DFT results

According to PET-OMAD-S (machine-learned potential), GaAlNP in P3m1 has a volume of 15 Å^3/atom.
At the GGA-PBEsol level, TaSbO5 in Cmcm, No. 63 (remark: doubtful: it includes the strain energy of another functional's geometry) shows a formation enthalpy of -1.9 eV atom⁻¹.